DFT results

When ZrCu2GeO6 [P1, triclinic] is calculated with DFT (r2SCAN), the largest site-resolved magnetic moment is 0.66 Bohr magnetons, the saturation magnetic polarisation J_s is 0.00 T and the energetic preference for ferromagnetism over the lowest-lying alternative ordering is -6.3 meV per magnetic atom.

When OsInO4 [I41md, tetragonal] is calculated with hybrid DFT (HSE06), the largest site-resolved magnetic moment is 1.28 Bohr magnetons, the saturation magnetic polarisation J_s is 0.00 T and the energetic preference for ferromagnetism over the lowest-lying alternative ordering is -150 meV per magnetic atom.

When Fe3Pd [Fm-3m] is calculated with DFT (r2SCAN), the largest site-resolved magnetic moment is 3.17 Bohr magnetons, the saturation magnetic polarisation J_s is 2.08 T, the absolute spin polarisation at the Fermi level is 57 % and the energetic preference for ferromagnetism over the lowest-lying alternative ordering is 172 meV per magnetic atom.

When PdMn2Cr [Pmma, orthorhombic] is calculated with DFT (r2SCAN), the largest site-resolved magnetic moment is 4.12 Bohr magnetons, the saturation magnetic polarisation J_s is 0.00 T and the absolute spin polarisation at the Fermi level is 0.00 %.

When Sc3SrAs3 [P4/nmm, tetragonal] is calculated with DFT (r2SCAN) (remark: the magnetic order is undecided), the largest site-resolved magnetic moment is 0.05 Bohr magnetons, the saturation magnetic polarisation J_s is 0.02 T and the absolute spin polarisation at the Fermi level is 13 %.

We ran r²SCAN+U on TcTiO4 [P-421m, tetragonal] and found that its largest site-resolved magnetic moment is 1.59 Bohr magnetons, its saturation magnetic polarisation J_s is 0.00 T and its energetic preference for ferromagnetism over the lowest-lying alternative ordering is -106 meV per magnetic atom.

We ran r²SCAN+rVV10 on Au4NiS3 [Pm, monoclinic] (remark: the magnetic order is undecided) and found that its largest site-resolved magnetic moment is 0.30 Bohr magnetons, its saturation magnetic polarisation J_s is 0.00 T, its absolute spin polarisation at the Fermi level is 4 % and its energetic preference for ferromagnetism over the lowest-lying alternative ordering is -11 meV per magnetic atom.

When TcCCl7 [P-1] is calculated with r²SCAN+rVV10, the largest site-resolved magnetic moment is 1.85 Bohr magnetons, the saturation magnetic polarisation J_s is 0.00 T and the energetic preference for ferromagnetism over the lowest-lying alternative ordering is -4 meV per magnetic atom.

We ran DFT (r2SCAN) on MnY3C4 [Immm, orthorhombic] and found that its largest site-resolved magnetic moment is 3.14 Bohr magnetons, its saturation magnetic polarisation J_s is 0.00 T, its absolute spin polarisation at the Fermi level is 0.00 % and its energetic preference for ferromagnetism over the lowest-lying alternative ordering is -58 meV per magnetic atom.

When ScCoNiF7 [C2221, orthorhombic] is calculated with r²SCAN+U, the largest site-resolved magnetic moment is 2.61 Bohr magnetons, the saturation magnetic polarisation J_s is 0.00 T and the energetic preference for ferromagnetism over the lowest-lying alternative ordering is -11 meV per magnetic atom.

When Ca5As3 [P63/mcm, hexagonal] is calculated with r²SCAN+rVV10 (remark: the magnetic order is undecided), the largest site-resolved magnetic moment is 0.06 Bohr magnetons, the saturation magnetic polarisation J_s is 0.05 T and the absolute spin polarisation at the Fermi level is 3 %.

We ran r²SCAN+U on V4Zn2O9 [P-1, triclinic] and found that its largest site-resolved magnetic moment is 1.42 Bohr magnetons, its saturation magnetic polarisation J_s is 0.46 T and its energetic preference for ferromagnetism over the lowest-lying alternative ordering is 5 meV per magnetic atom.

We ran DFT (r2SCAN) on CuV12O30 [C2/m] (remark: the magnetic order is undecided) and found that its largest site-resolved magnetic moment is 0.09 Bohr magnetons, its saturation magnetic polarisation J_s is 0.02 T, its absolute spin polarisation at the Fermi level is 97 % and its energetic preference for ferromagnetism over the lowest-lying alternative ordering is 4 meV per magnetic atom.

When Nb3TiS6 [P6322, hexagonal] is calculated with DFT (r2SCAN), the largest site-resolved magnetic moment is 0.77 Bohr magnetons, the saturation magnetic polarisation J_s is 0.00 T, the absolute spin polarisation at the Fermi level is 0.00 % and the energetic preference for ferromagnetism over the lowest-lying alternative ordering is -80.9 meV per magnetic atom.

We ran DFT (r2SCAN) on vanadium(III) oxyhydroxide [Pna21, orthorhombic] and found that its largest site-resolved magnetic moment is 1.54 Bohr magnetons and its absolute spin polarisation at the Fermi level is 100 %.

When GaNi2MnSc2 [P-3m1, trigonal] is calculated with DFT (r2SCAN) (remark: the magnetic order is undecided), the largest site-resolved magnetic moment is 3.25 Bohr magnetons, the saturation magnetic polarisation J_s is 0.00 T, the absolute spin polarisation at the Fermi level is 0.00 % and the energetic preference for ferromagnetism over the lowest-lying alternative ordering is -173 meV per magnetic atom.

We ran r²SCAN+U on Fe3K2O4 [Ibam, orthorhombic] and found that its largest site-resolved magnetic moment is 3.21 Bohr magnetons, its saturation magnetic polarisation J_s is 0.00 T and its energetic preference for ferromagnetism over the lowest-lying alternative ordering is -90 meV per magnetic atom.

We ran r²SCAN+U on Cr12O17 [C2] and found that its largest site-resolved magnetic moment is 2.51 Bohr magnetons, its saturation magnetic polarisation J_s is 0.00 T and its energetic preference for ferromagnetism over the lowest-lying alternative ordering is -65 meV per magnetic atom.

When Ni10Ge3O16 [R-3m, rhombohedral] is calculated with r²SCAN+U (remark: the magnetic order is undecided), the largest site-resolved magnetic moment is 1.71 Bohr magnetons, the saturation magnetic polarisation J_s is 0.33 T and the energetic preference for ferromagnetism over the lowest-lying alternative ordering is -59.3 meV per magnetic atom.

We ran DFT (r2SCAN) on Zr3MoN5 [P63/mcm] (remark: the magnetic order is undecided) and found that its largest site-resolved magnetic moment is 0.32 Bohr magnetons, its saturation magnetic polarisation J_s is 0.00 T, its absolute spin polarisation at the Fermi level is 0.00 % and its energetic preference for ferromagnetism over the lowest-lying alternative ordering is -3 meV per magnetic atom.

We ran r²SCAN+U on Rb2CrCl5·H2O [Pnma, orthorhombic] and found that its largest site-resolved magnetic moment is 2.53 Bohr magnetons, its saturation magnetic polarisation J_s is 0.00 T and its energetic preference for ferromagnetism over the lowest-lying alternative ordering is -1 meV per magnetic atom.

We ran DFT (r2SCAN) on Gd4O5 [C2, monoclinic] and found that its largest site-resolved magnetic moment is 7.02 Bohr magnetons, its saturation magnetic polarisation J_s is 2.24 T, its absolute spin polarisation at the Fermi level is 57 % and its energetic preference for ferromagnetism over the lowest-lying alternative ordering is 4 meV per magnetic atom.

We ran r²SCAN+U on NiGe2O5 [P-1, triclinic] and found that its largest site-resolved magnetic moment is 1.69 Bohr magnetons, its saturation magnetic polarisation J_s is 0.00 T and its energetic preference for ferromagnetism over the lowest-lying alternative ordering is -2 meV per magnetic atom.

When RuFeMn2O6 [R-3, rhombohedral] is calculated with r²SCAN+U, the largest site-resolved magnetic moment is 3.96 Bohr magnetons and the saturation magnetic polarisation J_s is 0.22 T.

We ran r²SCAN+rVV10 on V5Si4O13F2 [P1] (remark: the magnetic order is undecided) and found that its largest site-resolved magnetic moment is 2.09 Bohr magnetons, its saturation magnetic polarisation J_s is 0.13 T and its energetic preference for ferromagnetism over the lowest-lying alternative ordering is -182 meV per magnetic atom.

When CuBe4O5 [P-4m2] is calculated with r²SCAN+U, the largest site-resolved magnetic moment is 0.64 Bohr magnetons, the saturation magnetic polarisation J_s is 0.00 T and the energetic preference for ferromagnetism over the lowest-lying alternative ordering is -23 meV per magnetic atom.

When MnPoO3 [Ibca, orthorhombic] is calculated with r²SCAN+U, the largest site-resolved magnetic moment is 4.27 Bohr magnetons, the saturation magnetic polarisation J_s is 0.00 T and the energetic preference for ferromagnetism over the lowest-lying alternative ordering is -12 meV per magnetic atom.

When YbPaO3 [Pnma] is calculated with DFT (r2SCAN) (remark: the magnetic order is undecided), the largest site-resolved magnetic moment is 0.76 Bohr magnetons, the saturation magnetic polarisation J_s is 0.15 T and the energetic preference for ferromagnetism over the lowest-lying alternative ordering is 0.0 meV per magnetic atom.

We ran r²SCAN+U on iron trifluoride [P42/mnm, tetragonal] and found that its largest site-resolved magnetic moment is 4.07 Bohr magnetons, its saturation magnetic polarisation J_s is 0.00 T and its energetic preference for ferromagnetism over the lowest-lying alternative ordering is -92 meV per magnetic atom. When FeF3 (R-3c) is measured, the saturation magnetisation is 0.004 T (300 K, weak ferromagnetic moment). When FeF3 (pyrochlore, Fd-3m) is measured, the ordered moment is 3.32 μB (for Fe, neutron diffraction).

We ran DFT (r2SCAN) on V2NbAs3 [P-6m2, hexagonal] and found that its largest site-resolved magnetic moment is 1.64 Bohr magnetons, its saturation magnetic polarisation J_s is 0.00 T, its absolute spin polarisation at the Fermi level is 0.00 % and its energetic preference for ferromagnetism over the lowest-lying alternative ordering is -91.5 meV per magnetic atom.

When Mg4VO5 [C2/m] is calculated with r²SCAN+U, the largest site-resolved magnetic moment is 2.20 Bohr magnetons, the saturation magnetic polarisation J_s is 0.00 T and the energetic preference for ferromagnetism over the lowest-lying alternative ordering is -142 meV per magnetic atom.

When VNbS4 [Pmma, orthorhombic] is calculated with r²SCAN+rVV10, the largest site-resolved magnetic moment is 1.04 Bohr magnetons, the saturation magnetic polarisation J_s is 0.00 T and the energetic preference for ferromagnetism over the lowest-lying alternative ordering is -4 meV per magnetic atom.